Calculated properties

Crystal; Space group; Method; Atomic volume [Å³ per atom]
Si₇PH₇; #1; r²SCAN+rVV10; 15.1